Simulation summary

transition-state theory on r2SCAN+rVV10 predicts that the reaction O-H* + MoO2Br2 → O-MoO2Br* + HBr at a full inhibitor layer of acetic acid (bound by AcOH + OH* → C2H3O2* + H2O; 3.4 per nm²), less one molecule per cell, on a-SiO2 with a surface OH coverage of 4.1 per nm² (10 Pa gas pressure, 1.45 nm² cell) (remark: not checked against measurements; one patch of a glass that a learned potential made; the slab has a lower form; with estimated vibrations) has an Arrhenius activation energy referenced to the adsorbed state at 400 °C of 0.90 eV, a base-10 logarithm of the Arrhenius A factor for reaction from the adsorbed precursor state in s⁻¹ at 400 °C of 13.2, a log10[k(400 °C)/s⁻¹] for the adsorbed precursor state reacting of 6.4, a lg(k_rev/s⁻¹), T = 400 °C of 9.8, an E_A (Arrhenius) for volatile product desorption at 400 °C of 0.30 eV and a log10 of the attempt frequency for desorption of the volatile product in s⁻¹ at 400 °C of 14.7.